DFT results

We ran DFT-r2SCAN on Al32O [P-43m, cubic] (ISPIN = 1) and found that its energy of formation is -0.11 eV per atom.
We ran DFT-r2SCAN on HfTa2AlC2 [P63/mmc, hexagonal] (face: (0 0 1)) and found that its surface energy of the lowest termination of (001) is 1.99 J/m² and its work function of the lowest termination of (001) is 4.14 eV.
When a hydrogen interstitial in CsLi2Cl3 [Pbcn, orthorhombic] is calculated with r2SCAN, against HSE06's band edges, the defect's donor level, below the conduction-band bottom is 2.85 eV, the defect's deepest level, from the nearer band edge is 2.85 eV, the defect's acceptor level, above the valence-band top is 3.93 eV and the formation energy of interstitial H⁺ at the valence-band top is -1.19 eV.
When CaFe31 [Fm-3m, cubic] is calculated with DFT-r2SCAN, the shear modulus is 52 GPa and the Young's modulus is 142 GPa.
We ran the study of doping limits (r2SCAN+rVV10, against HSE06's band edges) on ZnIn2GeN4 [Pc, monoclinic] and found that its p-type doping limit above the valence-band top is 1.20 eV, its n-type doping limit below the conduction-band bottom is -1.19 eV and its lower doping limit is -1.19 eV.
When the (113) surface of Cu15AgAl4 [P4/mmm] is calculated with DFT-r2SCAN, the surface energy is 1.60 J/m².
We ran DFT-HSE06 on CuAu-type In0.5Ga0.5P and found that its calculated least direct gap is 1.82 eV. Experiment gives In0.5Ga0.5P (alloy, F-43m) a band gap of 1.9 eV (298 K, direct, random alloy (disordered Ga/In)).
We ran r2SCAN+rVV10 on a (0001)-oriented surface of NdDy [R3m, rhombohedral] and found that its surface energy is 0.92 J/m².
We ran DFT-r2SCAN on a (112)-oriented surface of FeRu [Pm-3m, cubic] and found that its work function is 4.35 eV.
We ran r2SCAN+rVV10 on 3R-TaSe2 and found that its energy of formation is -0.94 eV per atom.
When Th2CI3 [Pbcn, orthorhombic] is calculated with r2SCAN+D4, the volume is 36.0 Å³ per atom.
We ran DFT-r2SCAN on a (100)-oriented surface of Ba2HfS4 [I4/mmm, tetragonal] and found that its surface energy is 0.55 J/m².
When a (10-14)-oriented surface of TiTaC2 [R-3m, rhombohedral] is calculated with r2SCAN+rVV10, the work function is 3.82 eV.
When a (211)-oriented surface of WZn3 [Pm-3m, cubic] is calculated with DFT-r2SCAN, the work function is 4.41 eV.
We ran r2SCANh on ordered Sr2RhTa0.875Nb0.125O6 [I4/m, tetragonal] and found that its energy of formation is -2.77 eV per atom.
We ran r2SCAN+rVV10 on TaSe4 [C2/c, monoclinic] and found that its net moment is 0.00 μB per atom.
We ran DFT-r2SCAN on Ca2GaSi [Amm2, orthorhombic] and found that its density is 2.96 g/cm³, its energy above competing phases is -17 meV/atom, its cohesive energy is 3.52 eV/atom and its states at Fermi level is 0.28 per eV per atom.
We ran DFT-HSE06 on Yb3B5O12 [Pmna, orthorhombic] and found that its volume is 9.1 Å³ per atom.
When Mn5Sn7 [I4mm, tetragonal] is calculated with DFT-r2SCAN, the energy of formation is 0.04 eV per atom.
We ran DFT-r2SCAN on Sr2FeAlO6 [P4/mmm, tetragonal] and found that its volume is 10.9 Å³ per atom.
We ran DFT-HSE06 on antifluorite Mg2Ge [Fm-3m, cubic] and found that its calculated least direct gap is 1.75 eV and its calculated band gap with spin-orbit coupling is 0.44 eV. Experimentally, it has a smallest direct gap of 1.64 eV and a band gap of 0.57 eV (0 K, indirect).
We ran DFT-r2SCAN on a boron interstitial in Zr4CN3 [R-3m, rhombohedral] and found that its change of the cell's net moment with one B atom added is 0.00 μB.
We ran RPBE on Sm4Mg3Al [R-3m] and found that its adsorption energy of H by RPBE is -0.80 eV.
When Nb36CuGa17C18 [P-6m2, hexagonal] is calculated with DFT-r2SCAN, the bulk modulus is 187 GPa.
When Bi24CuSb7Te48 [Cm] is calculated with r2SCAN+rVV10, the volume is 35.6 Å³ per atom.
We ran DFT-r2SCAN on FePt [R-3m, rhombohedral] and found that its density is 14.92 g/cm³, its energy above competing phases is 150 meV/atom, its cohesive energy is 5.36 eV/atom and its states at Fermi level is 0.76 per eV per atom. In the lab, FePt (P4/mmm) shows a density of 15.5 g/cm³ (equiatomic permanent-magnet alloy).
We ran DFT-HSE06 on ordered Ba2.5Sr0.5Mo2O9 [C2, monoclinic] and found that its volume is 14.7 Å³ per atom.
When interstitial H in Ti4N3 [R-3m] is calculated with DFT-r2SCAN, the binding energy of one added H atom is 0.91 eV, the volume that one added H atom takes up is 1.5 Å³ and the change of the cell's net moment with one H atom added is 0.00 μB.
We ran DFT-HSE06 on Hg2WO4 [C2/c, monoclinic] and found that its energy of formation is -1.36 eV per atom. In the lab, Hg2WO4 (phase not stated) shows a formation enthalpy of -958 kJ/mol (298 K).
We ran DFT-r2SCAN on the (01-11) surface of Ca2Zn15Ga2 [R-3m] and found that its surface energy is 1.01 J/m².
When Sc2Ni3Ir [R-3m, rhombohedral] (species: O2) is calculated with DFT-r2SCAN, the energy given off on taking up O2 is 10.89 eV per molecule and the mass that the first step takes up as O2 is 1.3 %.
When Ti3Pb [P63/mmc, hexagonal] is calculated with DFT-r2SCAN, the volume is 19.0 Å³ per atom.